crystal	symmetry	system	functional	calculated band gap [eV]
tetragonal BaCu₂O₂	I4₁/amd	-	DFT-HSE06	2.7
orthorhombic ScTa₅	Cmmm	-	DFT (LDA)	0.0
tetragonal Ca₃Cu₂Mg	P4/mmm	+1% (100) biaxial strain, out-of-plane dimension fixed	PBEsol+D3(BJ)	0.0
trigonal BBaBrO₃Pb	P3	under biaxial strain of +2.4% in the (0001) plane	DFT-HSE06	5.1
orthorhombic PS₃Tl	Immm	-	DFT-HSE06	2.9
rhombohedral Cd₂Hg₂S₅Zn	R3m	-	DFT-r2SCAN	0.6
cubic Cu₂ScY	Fm-3m	-	vdW-DF3-opt2	0.0
orthorhombic AlAuS₂	Ibam	-	HSE06+D3(BJ)	2.1